First-principles data

Within DFT-r2SCAN, Pd incorporated on the Ru sublattice (13-fold site) in Ti2Ta2NbRu5 (P4/mmm) (1 in 20) (remark: doubtful: the result may have an error that comes from the set-up or the analysis) is found to have a mean distance from the doped site to its 13 nearest neighbours of 2.944 Å. Within SG4, Y2Ag2Ga3 (C2/m) is found to have a density of states within about 0.4 eV of the Fermi level of 0.468 states/eV per atom. Within DFT-HSE06, K2Pd3Te4(0 0 1) (Fmmm) (20.2 Å film) is found to have a calculated smallest direct gap of 1.137 eV. Within DFT-PBEsol, Sn2STe (Pmc21) is found to have a volume of 27.9 Å³ per atom. A neutral Hg vacancy (next to 1 Se and 3 Te) in CdHg3Se2Te2 (R3m) (32-atom cell, from the pure elements) was studied in WC (remark: doubtful: it includes the strain energy of another functional's geometry), where its defect formation energy equals 1.35 eV. P incorporated on the Te sublattice in Hf2Te3 (R-3) (1 in 18) was studied in DFT-r2SCAN, where its lattice constant a equals 6.983 Å, its lattice constant c equals 19.75 Å, its mean distance from the doped site to its 4 nearest neighbours equals 2.582 Å and its change in volume per atom equals -1.048 %. Within DFT-HSE06, Co2Ni2Cu(10-10) (P-3m1) (4.3 Å film) (remark: doubtful: it includes the strain energy of another functional's geometry) is found to have a surface energy of 1.87 J/m². A sheet of Sc2S3 (P-3m1) (3 layers) was studied in DFT (LDA), where its hole mass (harmonic mean over directions) equals 1.016 m_e.